According to r²SCAN+rVV10, Hf(NMe2)4 adsorbed on bare anatase TiO2(001) (coverage 0.78 per nm², reacted: split into HfC6H18N3 (on O and Ti) and C2H6N (on Ti), 1 Hf-N bond opened) (remark: not checked against measurements; the real surface's reconstruction is left out; the surface is metastable, as it has a lower form; other products may be lower) has a reaction energy for chemisorption from the gas, with reaction at the surface (negative = exothermic) of -5.37 eV.
According to r²SCAN+rVV10, H₂O₂ adsorbed on Cl-terminated Si(111), with one Cl on each top Si atom (coverage 0.87 per nm², reacted: split into OH2 (unbound) and O (on Si), 1 O-O and 1 O-H bonds opened and 1 O-H bond formed) (remark: not checked against measurements; other products may be lower) has a reaction energy for chemisorption from the gas, with reaction at the surface (negative = exothermic) of -4.42 eV.